perovskite-phase SrTiO3 with Hf occupying 1 of the Ti sites in 4 formula units, (001)-oriented film under 0% biaxial strain, space group P1, pseudocubic setting with a ≤ b by DFT-LDA (remark: not checked against measurements; for one orientation of the dopants; the cell is polar, so this may be a frozen ferroelectric's response; its symmetry isn't settled; omits the quantum motion that keeps real SrTiO3 non-polar; includes local shifts around the defects) → ionic polarization from formal charges 11.1 μC/cm²
perovskite-phase CaTiO3 with Hf occupying 1 of the Ti sites in 8 formula units, stress-free, space group P1, pseudocubic axes a ≤ b ≤ c by GGA-PBEsol (remark: not checked against measurements; functionals disagree on how polar it is; the cell is polar, so this may be a frozen ferroelectric's response; includes local shifts around the defects) → ionic polarization from formal charges 8.5 μC/cm²
rutile TiO2 with 2 In for Ti and 1 O vacancy in 12 formula units, lowest arrangement found, stress-free, space group Pm, the ideal rutile cell's axes a ≤ b by GGA-PBEsol (remark: not checked against measurements; the rutile cell can't hold a distortion that may lower it; the cell is polar, so this may be a frozen ferroelectric's response; undoped rutile TiO2 comes out much too soft; includes local shifts around the defects) → ionic polarization from formal charges 8.8 μC/cm²
perovskite phase of SrTiO3, (001) epitaxial film at a biaxial misfit strain of -1%, I4cm phase, pseudocubic axes chosen so that a ≤ b by r²SCAN+rVV10 (remark: not checked against measurements; functionals disagree on how polar it is; the cell is polar, so this may be a frozen ferroelectric's response; omits the quantum motion that keeps real SrTiO3 non-polar) → ionic polarization from formal charges 10.7 μC/cm²